Formula; Case; Method; Remark; Hopping distance for the barrier crossing [Å]; Largest net host-atom displacement for the hop across the barrier [Å]; E_m of that single hop from its higher-energy site (coarser settings) [eV]; Migration energy E_m for that individual jump from its deeper side, computed with coarser settings [eV]
amorphous organosilicate dielectric (SiCOH) averaging 0.67 methyl groups per silicon atom (simulated as Si27C18O45H54); one HCl molecule, at the bottleneck of one simulation cell, centered 2.34 Å from the nearest atom of the unperturbed glass, shortest guest–host contact H···H 1.97 Å; r2SCAN+rVV10; "the glass is a bond-switching model; one of the path's saddles is unconfirmed, so the barrier may be too low; a lower path may be missing; the top is approximate, as no saddle converged"; 2.0; 0.9; 0.02; 0.07